First-principles data

ZrO₂:Er (Pca2₁, 6.25% cation-site substitution, 1.56% of O sites vacant for charge balance), uniform cation-plane-crossing switching path through Pbcm (oxygen crosses), (111) film, ε_biax = 0%, one quasirandom Zr₃₀Er₂O₆₃ cell / HSE06 on r2SCAN+rVV10 geometries (remark: 4f levels left out) / calculated band gap (at the transition state): 4.68 eV
monolayer AlSe (GaSe type) on monolayer HfSe₂, antiparallel-stacked, AbC AccA, site letters run upward, cations lowercase and anions uppercase, layers constrained to equal in-plane lattice constants / HSE06 on r2SCAN+rVV10 geometries (remark: not checked against measurements) / calculated band gap: 1.26 eV
monoclinic-phase Hf₀.₅Zr₀.₅O₂ (P21/c) with 6.25% of anion sites occupied by Se, zero external stress, random alloy modelled by one Hf₁₆Zr₁₆O₆₀Se₄ SQS / r²SCAN (remark: not checked against measurements) / calculated band gap (counting any defect levels): 2.07 eV
Y:HfO₂ in the antipolar Pbca phase with 12.5% cation-site substitution and compensating vacancies on 3.12% of the O sublattice, dopants filling adjacent polar-phase (010) cation planes in turn, variable-cell relaxation to zero stress, Hf₂₈Y₄O₆₂ supercell / r2SCAN+rVV10 (remark: not checked against measurements) / calculated band gap (counting any defect levels): 4.46 eV
P/Li co-substituted anatase TiO₂ with 3 P and 1 Li on the Ti sublattice per 16 f.u., lowest-energy configuration found, zero stress, space group P1 / HSE06 on r2SCAN+rVV10 geometries (remark: not checked against measurements) / calculated band gap: 4.13 eV
polar orthorhombic (Pca21) ZrO2 with Ce on 6.25% of the cation sites, (111) film at +1% biaxial strain, one quasi-random Zr30Ce2O64 cell, lowest unconstrained path found for polarization reversal in 32 formula units / HSE06 on r2SCAN+rVV10 geometries / calculated band gap (at the transition state): 4.09 eV
perovskite SrZrO3 with 1 Sc for Zr and 1 Nb for Zr in 8 formula units, lowest arrangement found, stress-free, space group P-1 / HSE06 on r2SCAN+rVV10 geometries (remark: not checked against measurements) / calculated band gap: 4.52 eV
polar orthorhombic (Pca21) HfO₂ with Y on 12.5% of the cation sites and W on 6.25% of the cation sites, cell relaxed to zero stress, single Hf₂₆Y₄W₂O₆₄ SQS, all units switched together via the tetragonal structure / HSE06 on r2SCAN+rVV10 geometries / calculated band gap (at the transition state): 3.97 eV
cation–anion co-doped tetragonal HfO₂ (P42/nmc) with Y on 6.25% of cation sites and H on 3.12% of anion sites, zero external stress, random alloy modelled by one Hf₃₀Y₂O₆₂H₂ SQS / HSE06 on r2SCAN+rVV10 geometries (remark: not checked against measurements) / calculated band gap (counting any defect levels): 5.91 eV
polar orthorhombic (Pca21) Hf₀.₅Zr₀.₅O₂ with La on 6.25% of the cation sites and Ta on 6.25% of the cation sites, (001) epitaxial film, -2% biaxial strain, alloy modeled by one Hf₁₄Zr₁₄La₂Ta₂O₆₄ SQS, polarization reversal of 32 formula units along the lowest path found without constraints / HSE06 on r2SCAN+rVV10 geometries / calculated band gap (at the transition state): 5.42 eV
SnSSe/SnS₂ van der Waals bilayer in AbC AbC stacking, upper SnSSe layer with S facing SnS₂, Se facing vacuum and Sn in between, site letters run upward, cations lowercase and anions uppercase, layers constrained to equal in-plane lattice constants / rev-vdW-DF2 (remark: not checked against measurements) / calculated band gap: 0.77 eV
wz-GaN:Ca,Si with 16.7% Ca and 16.7% Si as percentages of all cation sites, (0001) film, 0% biaxial strain, Ga₃₂Ca₈Si₈N₄₈ SQS cell, homogeneous polarization switching via the h-BN-like structure / HSE06 on r2SCAN+rVV10 geometries / calculated band gap (at the transition state): 2.42 eV
polar orthorhombic (space group No. 29) ZrO₂ co-substituted with La (6.25% of cation sites) and Sc (6.25% of cation sites) plus compensating O-site vacancies (3.12% of O sites), zero external stress, random alloy modelled by one Zr₂₈La₂Sc₂O₆₂ SQS / HSE06 on r2SCAN+rVV10 geometries (remark: not checked against measurements; a more distorted form of the stress-free polar phase is lower) / calculated band gap (counting any defect levels): 4.91 eV
a bilayer of GaSe-type GaInS2 (S-In-Ga-S from the bottom) on SnS2 in AbC AccA stacking, sites lettered from the bottom, anions in capitals, strained to a common lattice / rev-vdW-DF2 (remark: not checked against measurements) / calculated band gap: 1.16 eV
Hf₀.₇₅Zr₀.₂₅O₂:Ba (Pca2₁, 6.25% cation-site substitution, 3.12% of O sites vacant for charge balance), zero external stress, random alloy modelled by one Hf₂₃Zr₇Ba₂O₆₂ SQS / HSE (remark: not checked against measurements) / calculated band gap (counting any defect levels): 5.33 eV
Si-doped wurtzite AlN with Si on 6.25% of cation sites and charge-compensating vacancies on 2.08% of cation sites, (0001) epitaxial film, +3% biaxial strain, alloy modeled by one Al₄₄Si₃N₄₈ SQS, polarization reversal of 48 formula units along the lowest path found without constraints / HSE06 on r2SCAN+rVV10 geometries / calculated band gap (at the transition state): 3.97 eV